Calculated properties

Co4CuAgAl4 (space group Pm) by optB86b-vdW (remark: doubtful: it includes the strain energy of another functional's geometry) → formation energy referenced to the R3m phases of Co2AgAl2 and Co2CuAl2 1.218 meV/atom